DFT results

* TlTiO(PO4) [Pna21]: r²SCAN mean Bader effective charge QB of Tl 0.85 e, mean Bader effective charge QB of Ti 2.39 e, mean Bader effective charge QB of P 3.88 e, mean Bader effective charge QB of O -1.42 e
* Au₅Ba₂Ge [Imm2]: r²SCAN mean Bader effective charge QB of Ba 1.40 e, mean Bader effective charge QB of Au -0.62 e, mean Bader effective charge QB of Ge 0.33 e
* half-Heusler MnPtSb: r²SCAN mean Bader effective charge QB of Mn 0.97 e, mean Bader effective charge QB of Pt -1.33 e, mean Bader effective charge QB of Sb 0.36 e
* Cs₂HgI₄ [P2₁/m]: r²SCAN+rVV10 mean Bader effective charge QB of Cs 0.83 e, mean Bader effective charge QB of Hg 0.40 e, mean Bader effective charge QB of I -0.52 e
* Ti8NiSn2 [Cm]: r²SCAN mean Bader effective charge QB of Ti 0.59 e, mean Bader effective charge QB of Ni -1.58 e, mean Bader effective charge QB of Sn -1.57 e
* BiCl₅LiTl [C2/c]: r²SCAN+rVV10 mean Bader effective charge QB of Li 0.90 e, mean Bader effective charge QB of Tl 0.78 e, mean Bader effective charge QB of Bi 1.78 e, mean Bader effective charge QB of Cl -0.69 e
* Sc₃Ti₄ [P6₃/m]: r²SCAN mean Bader effective charge QB of Sc 1.04 e, mean Bader effective charge QB of Ti -0.78 e
* C₁₆H₃₈Br₂N₂O₂ [P1̄]: r²SCAN+rVV10 mean Bader effective charge QB of C 0.12 e, mean Bader effective charge QB of H 0.11 e, mean Bader effective charge QB of O -1.23 e, mean Bader effective charge QB of N -1.02 e, mean Bader effective charge QB of Br -0.74 e
* Au₇Ca₂Zn₁₂ [P3̄]: r²SCAN mean Bader effective charge QB of Ca 1.46 e, mean Bader effective charge QB of Au -1.09 e, mean Bader effective charge QB of Zn 0.39 e
* MgPPt₂ [Pnma]: r²SCAN mean Bader effective charge QB of Mg 1.66 e, mean Bader effective charge QB of Pt -0.78 e, mean Bader effective charge QB of P -0.10 e
* BiInSn₂ [R3m]: r²SCAN+rVV10 mean Bader effective charge QB of In 0.13 e, mean Bader effective charge QB of Sn -0.03 e, mean Bader effective charge QB of Bi -0.07 e
* Ga₂Gd₄O₉ [P2₁/c]: r²SCAN mean Bader effective charge QB of Gd 2.18 e, mean Bader effective charge QB of Ga 1.89 e, mean Bader effective charge QB of O -1.39 e
* Rh₁₂Sc₃Ta [P4/mmm]: r²SCAN mean Bader effective charge QB of Sc 1.61 e, mean Bader effective charge QB of Ta 1.62 e, mean Bader effective charge QB of Rh -0.54 e
* Ca2MgIn8 [P4/mmm]: r²SCAN mean Bader effective charge QB of Ca 1.30 e, mean Bader effective charge QB of Mg 1.49 e, mean Bader effective charge QB of In -0.51 e
* Ag₂Cs₂F₇K [I4/mmm]: r²SCAN mean Bader effective charge QB of Cs 0.91 e, mean Bader effective charge QB of K 0.91 e, mean Bader effective charge QB of Ag 1.20 e, mean Bader effective charge QB of F -0.73 e
* V2AtCl5 [Pm]: r²SCAN+U+rVV10 mean Bader effective charge QB of V 1.68 e, mean Bader effective charge QB of At -0.25 e, mean Bader effective charge QB of Cl -0.62 e